First-principles data

[DFT-r2SCAN] K5H3F2 in C2/m, (010) surface, 7.7 Å film: distance between the film's outermost nuclei = 5.872 Å, shortest distance between two atoms = 2.546 Å